When the Sr-Zr-Fe compound SrZrFe₄ (space group F-43m) (at 4 GPa) is calculated with r²SCAN, the N(EF) is 0.886 states/eV per atom, the spin polarization near EF is -70.95 % and the largest atomic spin magnetic moment is 2.487 Bohr magnetons.
We ran GGA-PBEsol on InAlSn₄P₂ (indium aluminum tin phosphide) (space group P-6m2) (remark: doubtful) and found that its N(EF) is 0.491 states/eV per atom.